Computed values

According to RPBE on r2SCAN geometries, vanadium at the nickel position in NiSi (nickel monosilicide) (space group Pnma, No. 62) (chemical-potential range limited by precipitation of the pure elements or by vacancies forming spontaneously, without other compounds as competing phases) (remark: not checked against measurements) has a solution energy (Ni-rich, V from bulk V) of 1.09 eV and a solution energy (Si-rich, V from bulk V) of 0.16 eV.
According to r2SCAN+rVV10, a t-ZrO₂ (101) slab in vacuum (P42/nmc, 6 cation layers) (Miller indices referred to the 3.6 × 3.6 × 5.2 Å cell, unpassivated, 1 Y_Zr + 1 H_i per 45 Å² surface cell, dopants in the second cation layer) (remark: not checked against measurements) has a mean effective coordination number of Y of 7.9, a mean bond length of Y of 2.350 Å, a mean Bader charge of Y of 2.26 e, a shortest distance from Y to H of 2.74 Å and a mean change in the bond vectors far from the dopants of 0.02 Å.
According to DFT-LDA, a bilayer of GaSe-type In2SeTe (Se-In-In-Te from the bottom) in AbbA BaaB stacking (stacking listed bottom to top, anions in uppercase) (remark: not checked against measurements) has an interlayer spacing between the facing atomic planes of 3.051 Å, an electrostatic potential step (vacuum above minus below) of 450.3 mV, an interlayer shear mode of rigid layers of 12.0 cm-1 and an interlayer breathing mode of rigid layers of 24.1 cm-1.
At the r2SCAN meta-GGA level, an O atom (bonded to 2 In and 2 Zn; 3.13 Å from the defect) at an O vacancy with one H 2.7 Å away (charge -1; as H on metal; the missing O was bonded to 2 In and 2 Zn; the metals nearest to the vacant site are In at 1.7 Å, Zn at 1.9 Å, In at 2.0 Å, Zn at 2.7 Å and Ga at 3.6 Å) in non-crystalline In–Ga–Zn oxide with [In]:[Ga]:[Zn] = 5:1:6 (remark: such values missed their lab check; a learned potential made the glass; it may ionize in a larger cell; metals trap two of the electrons, and in HSE06 such forms are almost never as stable as charge +1) shows a quadrupole coupling C_Q of ¹⁷O of 1.96 MHz and a field-gradient asymmetry η of 0.67.
According to G0W0@ωB97X-D3(BJ)//ωB97X-D3(BJ), gaseous ZrCl2(OtBu) (name: (tert-butoxo)dichlorozirconium) (remark: not checked against measurements) has a binding energy of occupied level 19 (counted from the highest, with levels of like energy grouped) of 30.4 eV, a binding energy of occupied level 20 (counted from the highest, with levels of like energy grouped) of 37.1 eV and a binding energy of occupied level 21 (counted from the highest, with levels of like energy grouped) of 37.9 eV.
According to PBEsol on HSE06 geometries, scandium at the titanium position next to sodium at the strontium position (Sc_Ti–Na_Sr) in tetragonal strontium titanate (charge -1, spin 1/2, about C1 symmetry, nucleus: Sc with 6 O at 2.03 to 2.09 Å, part of the defect, 4.32 Å from the atom with the most spin) (remark: transition-metal guests' couplings missed their lab check; this charge is never the stable one; some of the distortion may be the host's own) has an isotropic ⁴⁵Sc hyperfine coupling a of 1.34 MHz and an axial ⁴⁵Sc hyperfine coupling b (A∥ = a + 2b) of 1.07 MHz.
At the r2SCAN on HSE06 geometries level, germanium at the aluminum position next to gallium at the aluminum position (Ge_Al–Ga_Al) in alpha-alumina (charge 0, spin 1/2, about C3 symmetry, nucleus: O with 3 Al at 1.83 to 1.96 Å and 1 Ge at 1.97 Å, 1.97 Å from the atom with the most spin, mean of 3 alike) (remark: this charge is never the stable one) shows a quadrupole coupling eQVzz/h of ¹⁷O of 2.50 MHz and a net spin on the atom (in its Voronoi cell) of 0.120 electrons.
At the DFT-LDA level, tetragonal (P42/nmc) HfO2 with In on 6.25% of the cation sites and compensating vacancies on 1.56% of the O sites (clamped to the polar phase's (001) plane at 0% biaxial strain, in its own lowest orientation, one quasi-random Hf30In2O63 cell) (remark: the same calculation in r2SCAN+rVV10 missed its lab check; the tetragonal cell is distorted, and is tetragonal only on average) shows an energy relative to the polar Pca21 film of 45.7 meV per formula unit.
At the r2SCAN meta-GGA level, the silicon interstitial (Siᵢ) in MoP (molybdenum phosphide) (space group P-6m2, No. 187) (remark: not checked against measurements) shows a solution energy (against bulk Si) of 4.69 eV.
According to r2SCAN meta-GGA, Ni₂Si (dinickel silicide) (space group Pnma, No. 62) (Co₂Si-type cell with c > a > b, [001] shear loading on (010), otherwise stress-free) has a true shear stress (at 21% shear strain) of 6.34 GPa and a true shear stress (at 24.5% shear strain) of 5.97 GPa.
At the RPBE//rev-vdW-DF2 level, the decomposition of Co(CO)₄* to Co(CO)₃* + CO* on H-covered Co/Si-terminated CoSi(100) at 12.8 H/nm² (1.17 nm² surface supercell) (remark: further bonds break past the saddle) shows an energy of the transition state relative to the gas-phase reactant of 0.54 eV.
According to HSE06 hybrid DFT, rhodium at the aluminum position (Rh_Al) in Al₃InP₄ (space group P-43m, No. 215) (ordered alloy) has an emission width at 300 K (hole capture at charge -1) of 0.26 eV.